Simulation summary

With PBEsol+SOC, we obtain for monoclinic MnCoNi$_{10}$ (space group #12) an average DOS within approximately ±0.4 eV of the Fermi level of 1.297 states/eV per atom, a maximum local spin moment of 3.152 μB and a largest absolute orbital contribution to an atom's magnetic moment of 0.081 μB.
With HSE12s, we obtain for tetragonal Hf$_3$Sc$_3$Ru$_4$Ga$_2$ (space group #139) an average DOS within approximately ±0.4 eV of the Fermi level of 0.199 states/eV per atom and a highest phonon frequency at q = 0 for the cell used in the calculation of 305.7 cm^-1.
With rVV10, we obtain for rhombohedral WTe$_3$Se$_8$ (space group #166) (at 2 GPa) an average DOS within approximately ±0.4 eV of the Fermi level of 0.411 states/eV per atom.
Calculations on orthorhombic MgCdInBi (space group #47) with optPBE-vdW yield an average DOS within approximately ±0.4 eV of the Fermi level of 0.429 states/eV per atom and a highest phonon frequency at q = 0 for the cell used in the calculation of 162.8 cm^-1.
With vdW-DF-cx, we obtain for HfZrPtTe4S2 (space group Cm) an average DOS within approximately ±0.4 eV of the Fermi level of 0.346 states/eV per atom.
With HSE06, we obtain for tetragonal In$_2$TeN (space group #123) an average DOS within approximately ±0.4 eV of the Fermi level of 0.218 states/eV per atom.
With LDA, we obtain for hexagonal ScTi$_7$ (space group #187) an average DOS within approximately ±0.4 eV of the Fermi level of 1.141 states/eV per atom and a mixing energy relative to Ti and Sc in the P63/mmc structure of 23.54 meV atom⁻¹.
With r2SCAN, we obtain for monoclinic Ga$_4$AlInN$_4$SbP (space group #8) an average DOS within approximately ±0.4 eV of the Fermi level of 0.192 states/eV per atom and a highest phonon frequency at q = 0 for the cell used in the calculation of 645.5 cm^-1.
Calculations on TiNb2Ni3 (space group P4/mmm) with optB86b-vdW yield an average DOS within approximately ±0.4 eV of the Fermi level of 1.067 states/eV per atom.
With r2SCAN+D3(BJ)-ATM, we obtain for orthorhombic Pt$_2$AgGa (space group #69) an average DOS within approximately ±0.4 eV of the Fermi level of 0.245 states/eV per atom.
Calculations on Ca8AgAu3 (space group P422) with AM05 (remark: doubtful) yield an average DOS within approximately ±0.4 eV of the Fermi level of 0.734 states/eV per atom.
Calculations on orthorhombic ScPdAgZn (space group #44) with AM05 yield an average DOS within approximately ±0.4 eV of the Fermi level of 0.554 states/eV per atom.
With r2SCAN, we obtain for monoclinic HfZr$_3$SeTe$_7$ (space group #6) an average DOS within approximately ±0.4 eV of the Fermi level of 0.219 states/eV per atom.
Calculations on orthorhombic PtPbSe (space group #29) (same cell size and shape as PtSnSe) with rev-vdW-DF2 yield an average DOS within approximately ±0.4 eV of the Fermi level of 0.186 states/eV per atom.
Calculations on tetragonal Y$_3$Au$_2$Zn (space group #123) with vdW-DF-C09 yield an average DOS within approximately ±0.4 eV of the Fermi level of 0.740 states/eV per atom.
With PBEsol, we obtain for monoclinic La$_2$Y$_2$GePTe$_2$ (space group #10) an average DOS within approximately ±0.4 eV of the Fermi level of 0.308 states/eV per atom, a highest phonon frequency at q = 0 for the cell used in the calculation of 264.6 cm^-1 and a ΔE$_{mix}$ vs. P2/m La$_4$GePTe$_2$ and P2/m Y$_4$GePTe$_2$ of 24.86 meV atom⁻¹.
Calculations on tetragonal Zr$_4$RuRh (space group #123) with PBEsol yield an average DOS within approximately ±0.4 eV of the Fermi level of 0.844 states/eV per atom.
Calculations on monoclinic Lu$_3$ScHf$_2$C$_4$ (space group #5) with PBEsol yield an average DOS within approximately ±0.4 eV of the Fermi level of 0.440 states/eV per atom, a G$_H$ of 94.15 GPa, an aggregate Young's modulus Y (VRH) of 227.8 GPa, a highest phonon frequency at q = 0 for the cell used in the calculation of 612.5 cm^-1, a ΔE$_{mix}$ vs. Immm Sc$_2$HfC$_2$ and Immm Lu$_2$HfC$_2$ of 4.632 meV atom⁻¹ and a Poisson's ratio (Voigt–Reuss–Hill average) of 0.210.
Calculations on trigonal Sn$_4$Ge$_7$Si (space group #156) with SOGGA yield an average DOS within approximately ±0.4 eV of the Fermi level of 0.173 states/eV per atom.
Calculations on hexagonal NbSi$_2$C$_3$ (space group #186) with r2SCAN+SOC yield an average DOS within approximately ±0.4 eV of the Fermi level of 0.307 states/eV per atom.
Calculations on LaInGaAl2 (space group Cmcm) with r2SCAN yield an average DOS within approximately ±0.4 eV of the Fermi level of 0.440 states/eV per atom, a highest phonon frequency at q = 0 for the cell used in the calculation of 292.3 cm^-1 and a ΔE$_{mix}$ vs. I4/mmm LaGa$_2$Al$_2$ and I4/mmm LaIn$_2$Al$_2$ of 3.527 meV atom⁻¹.
Calculations on cubic Co$_3$NiAl$_8$ (space group #221) with PBEsol yield an average DOS within approximately ±0.4 eV of the Fermi level of 0.575 states/eV per atom, a highest phonon frequency at q = 0 for the cell used in the calculation of 342.3 cm^-1 and a ΔE$_{mix}$ vs. Fm-3m CoAl$_2$ and Fm-3m NiAl$_2$ of 0.377 meV atom⁻¹.
With optB88-vdW, we obtain for trigonal Ta$_2$TiRh$_9$ (space group #164) an average DOS within approximately ±0.4 eV of the Fermi level of 0.687 states/eV per atom.
Calculations on Y3Zn2CdIn6 (space group C2/m) (+2% uniaxial strain along [010]) with PBEsol yield an average DOS within approximately ±0.4 eV of the Fermi level of 0.366 states/eV per atom, a strain-induced change in total energy of 2.799 meV atom⁻¹ and a uniaxial stress (tension positive) of 2.008 GPa.